| Crystal | Case | Functional | Remark | Result |
|---|---|---|---|---|
| clean amorphous HfO2 | reaction Ru(tmm)(CO)3 → Ru(tmm)(CO)2* + CO (Ru(tmm)(CO)3 = tricarbonyl(trimethylenemethane)ruthenium) at a full inhibitor layer of aniline (bound by aniline → C6H6N* + H*; 1.7 per nm²), less one molecule per cell,, 1.19 nm² periodic slab model | r2SCAN+rVV10 | one patch of a glass that a learned potential made; the reference layer relaxed to a lower form | Bader charge of the reacting O atom at the transition state -1.31 e; Bader charge of the reacting Ru atom at the transition state 0.82 e; Bader charge of the reacting C atom at the transition state 1.16 e |
| a-SiO2 (4.1 OH/nm²) | reaction Co(CO)3(NO) → Co(CO)2(NO)* + CO, 1.45 nm² periodic slab model | r2SCAN+rVV10 | one patch of a glass that a learned potential made; the slab has a lower form | Bader charge of the reacting O atom at the transition state -1.47 e; Bader charge of the reacting Co atom at the transition state 0.83 e; Bader charge of the reacting C atom at the transition state 1.18 e |